According to DFT (r2SCAN), ordered Nb3Ga0.5Al0.5 [Pm-3] has a wavelength at the reflectance minimum of 470 nm and a dip reflectivity R_dip of 51 %.
According to DFT (r2SCAN), Mg2Au4ZnIn [R-3m] has a partial DOS of Au 5d states at E_F per eV and Au atom of 0.058, a partial DOS of Zn 3d states at E_F per eV and Zn atom of 0.006, a partial DOS of In 5s states at E_F per eV and In atom of 0.11 and a partial DOS of In 5p states at E_F per eV and In atom of 0.44.
At the r2SCAN+rVV10 level, Tl3BiPu2Se6 [C2/m] shows an E(VB) − E(VB−1) in the spin channel of the valence-band maximum of 0.01 eV.
At the DFT (r2SCAN) level, CuInTiS4 [Imma] shows an absorption cross section per unit volume of a small sphere in water from 400 to 700 nm of 13 μm²/μm³ and an absorption cross section per unit volume of a small sphere in water from 700 to 1350 nm of 5.6 μm²/μm³.
According to hybrid DFT (HSE06), Na2PdPtO4 [P2/m] has a theoretical E_g^dir of 3.05 eV, a theoretical band gap with SOC of 2.76 eV and a theoretical SOC-corrected minimum direct gap of 3.04 eV.
According to r2SCAN shifted to the HSE06 gap, Li2ScInS4 [P2/m] has a theoretical absorption onset relative to the band gap of 0.60 eV, a photon energy at which the direct absorption coefficient reaches 10 μm⁻¹ of 3.25 eV, a direct optical absorption coefficient α at λ = 589 nm of 0.00 per μm and a theoretical maximum power conversion efficiency of a 0.5 μm thick solar cell from direct absorption of 5.4 %.
At the DFT (r2SCAN) level, Ba3Mg8Ag3 [Immm] shows a 450 nm reflectance of 60 %, a 550 nm reflectance of 69 %, a 633 nm reflectance of 73 % and a 650 nm reflectance of 74 %.
According to DFT (r2SCAN), Hf2FeNi9 [P4/mmm] has a magnetization M of 0.45 Bohr magnetons per atom.
At the DFT (r2SCAN) level, MgCuSn [P-62m] shows an ε_2 at 3 eV excluding the intraband (Drude) term of 16 and an ε_2 at 5 eV excluding the intraband (Drude) term of 4.8.
According to DFT (r2SCAN), Pd3Pt4Zn2 [C2/m] has a worst-axis resistivity scaling figure of merit ρ_0 × λ of 16.9 ×10⁻¹⁶ Ω m².
According to r2SCAN+rVV10, CsNiPuS3 [Cmcm] has a formation energy from the elements of -1.50 eV atom⁻¹.
According to r2SCAN shifted to the HSE06 gap, Rb2Hg(CO3)2 [C2/m] has a long-wavelength refractive index of 1.67, an ε_∞ of 2.79, a 589 nm refractive index of 1.70, a birefringence Δn at long wavelengths of 0.192, a Δn(589 nm) of 0.223 and a photon energy at which the direct absorption coefficient reaches 1 μm⁻¹ of 3.27 eV.
According to hybrid DFT (HSE06), Pb3EuCl8 [R-3m] has a theoretical band gap of 1.11 eV.
According to DFT (r2SCAN), CoInTiS3 [P2_1/m] has a theoretical E_g^dir of 0.61 eV.
At the DFT (r2SCAN) level, VCr2Ga2 [C2/m] shows a stiffness matrix element C44 of 100 GPa, a stiffness matrix element C55 of 81.7 GPa, a stiffness matrix element C66 of 118 GPa, a stiffness matrix element C15 of -7.9 GPa, a stiffness matrix element C25 of 16.1 GPa and a stiffness matrix element C35 of -11.9 GPa.
At the DFT (r2SCAN) level, La3Mg2Ag [P4/mmm] (remark: metallic, and in good metals electrons carry most of the heat) shows a κ_el at 300 K from the Wiedemann–Franz relation of 10 W m⁻¹ K⁻¹, a Pugh ratio (K/G) of 2.01, a longitudinal sound velocity of 3.54 km s⁻¹, a transverse wave speed c_T of 1.94 km s⁻¹, a Debye-averaged speed of sound of 2.16 km s⁻¹, a T_Debye of 207 K and a theoretical minimum κ_L of 0.43 W m⁻¹ K⁻¹.